Simulation summary

Crystal  Case  Functional  Remark  Result
the reaction H2O* + F* → HF* + OH* on Rh(111)  -  harmonic transition-state theory on rev-vdW-DF2  this method missed its lab check on barriers; a lower minimum lies just before the saddle  log10(kf/s⁻¹) at 200 °C, per site at unit coverages 11.5; log10(kf/s⁻¹) at 300 °C, per site at unit coverages 11.8; log10(kf/s⁻¹) at 400 °C, per site at unit coverages 12.0
bond scission in Si3H8* giving SiH3SiH2* and SiH3* on the Si-terminated (111) facet of CoSi2 bearing 16.1 Si adatoms per nm²  1.12 nm² surface supercell  harmonic transition-state theory on r2SCAN+rVV10//rev-vdW-DF2  the same calculation in rev-vdW-DF2 missed its lab check on clean surfaces' barriers  log10 of the forward rate constant in s⁻¹ at 200 °C 2.8; log10 of the forward rate constant in s⁻¹ at 300 °C 4.4; log10 of the forward rate constant in s⁻¹ at 400 °C 5.6; log10 of the site-normalized backward rate constant in s⁻¹ at unit coverages, 300 °C -7.8; base-10 logarithm of the reactive sticking coefficient at 300 °C -8.1
reaction Al(N(CH3)2)(Cp)* → Al(Cp)* + N(CH3)2* on Al-terminated γ-TiAl(110)  -  harmonic transition-state theory on optB88-vdW//rev-vdW-DF2  the same calculation in rev-vdW-DF2 missed its lab check on barriers  log10 of the forward rate constant in s⁻¹ at 200 °C 3.8; log10 of the forward rate constant in s⁻¹ at 300 °C 5.5; log10 of the forward rate constant in s⁻¹ at 400 °C 6.7; log10 of the site-normalized backward rate constant in s⁻¹ at unit coverages, 300 °C 7.9
AlBrI(a) → AlBr(a) + I(a) on the Al-terminated (110) face of Al3Ta  -  harmonic transition-state theory on r2SCAN+rVV10//rev-vdW-DF2  the same calculation in rev-vdW-DF2 missed its lab check on barriers  log10 of the forward rate constant in s⁻¹ at 200 °C 5.4; log10 of the forward rate constant in s⁻¹ at 300 °C 6.6; log10 of the forward rate constant in s⁻¹ at 400 °C 7.5